HSE run on ordered CuSiAsSe₀.₂₅S₀.₇₅ (R3m) finished: mean atomic volume = 19.6 Å³/atom
r²SCAN run on Al₂OsY (Cmcm) finished: mean atomic volume = 19.2 Å³/atom
r²SCAN+U run on Ca14Ti13H2O39 (Pm) finished: mean atomic volume = 11.6 Å³/atom
r²SCAN run on ScPd5Si (P4/mmm) finished: mean atomic volume = 15.4 Å³/atom
HSE run on KSr₂Y₂Ge₂O₁₂As (Ibca) finished: mean atomic volume = 14.3 Å³/atom
r²SCAN+D4 run on BiY₆Te₇I₇ (R32) finished: mean atomic volume = 40.8 Å³/atom
r²SCAN run on BeZnTe₂ (Pmc2₁) finished: mean atomic volume = 25.5 Å³/atom
r²SCAN run on LaZr2N3 (P-3m1) finished: mean atomic volume = 13.7 Å³/atom